DFT results

At the HISS level, interstitial H near the interface of nitrided SiO2 on Si0.75Ge0.25(110) strained to Si (9.5 Å into the Si0.75Ge0.25 from interface 1, 2 Si neighbours at charge +1, 1 Si at charge -1) (remark: one site in one model; a metastable level in HSE06; the same calculation in HSE06 missed its lab check) shows a (+1/0) charge transition level above the VBM of Si0.75Ge0.25 of 0.96 eV and a (0/-1) charge transition level above the VBM of Si0.75Ge0.25 of 0.55 eV.